Crystal  Space group  Functional  Remark  Magnetization M [μB per atom]  experimental value
orthorhombic lead(II,IV) oxide (Pb3O4)  Pnnm  r2SCAN+rVV10  -  0.00  -
triclinic HgSi2O4Cl2  P-1  r2SCAN+rVV10  -  0.00  -
orthorhombic ZrScCl6  Pmma  r2SCAN+rVV10  the magnetic order is undecided  0.01  -
orthorhombic Bi2SnRb2  Ibam  GGA-PBE  -  0.00  -
orthorhombic AuS2I  Pnnm  r2SCAN+D4  -  0.00  -
lacunar spinel Nb4GaS8  -  GGA-PBE  -  0.00  -
tetragonal Pd2BaGe2  I4/mmm  r2SCAN meta-GGA  -  0.00  -
orthorhombic Al2CuPN4  Pnma  r2SCAN meta-GGA  -  0.00  -
cubic Be4TiSc  F-43m  GGA-PBE  -  0.25  -
monoclinic MnNiO3  P2_1/m  r2SCAN+rVV10  -  0.00  MnNiO3 (R-3): saturation moment per atom 0.152 μB (0 K)
orthorhombic AlPtPd  Pnma  r2SCAN meta-GGA  -  0.00  -
orthorhombic TcNbB  Cmcm  r2SCAN meta-GGA  -  0.00  -